Calculated properties

chalcopyrite BeSiP₂; PBEsol+D3(BJ)-ATM; energy of formation -0.37 eV/atom
Ba4SiGe7 (space group R3); HSE06; energy of formation -0.51 eV/atom
Rb₂CuAuIBr₅ (space group Fmm2); PET-OMat-S (machine-learned potential); energy of formation -0.99 eV/atom
Sr2Ru3O8 (space group C2/m); AM05 (remark: doubtful: it includes the strain energy of another functional's geometry); energy of formation -1.63 eV/atom
IrRh₅Al₈ (space group P2/m); r2SCAN; energy of formation -0.97 eV/atom
VTeSe₄ (space group P-1); r2SCAN+rVV10 (remark: doubtful: it includes the strain energy of another functional's geometry); energy of formation -0.35 eV/atom
Y₃PdCu₂ (space group P4/mmm); r2SCAN+SOC; energy of formation -0.46 eV/atom
Zr₆Zn₅In (space group Immm); SevenNet-l3i5 (machine-learned potential); energy of formation -0.28 eV/atom